Computed values

At the r²SCAN+rVV10 level, W7Co4B7Te2 in Cm shows a calculated band gap of 0.0 eV.

According to r²SCAN+U, LaBiNi2O6 in P21/m has a ΔHf of -1.8 eV/atom.

At the r²SCAN+U level, Cs3NiO2(O2)2 in P-1 shows a ρ of 4.00 g/cm3 and an E_hull (compound itself excluded from the hull) of 9 meV/atom.

According to the learned potential PET-MAD, at its own relaxed structure and not DFT's, Mo3Rh3Si2P in P-62m has a MLIP-relaxed volume of 13.83 Å3/atom, a formation energy from a machine learning potential at its own optimized geometries of -0.560 eV/atom and an energy relative to competing phases from a machine-learning potential at its own optimized geometries of 70 meV/atom.